MgPb$_{3}$S$_{3}$Se(010) slab [Cm], 4.1 Å thick layer; HISS (remark: doubtful: it includes the strain energy of another functional's geometry); specific surface energy: 0.2 J/m²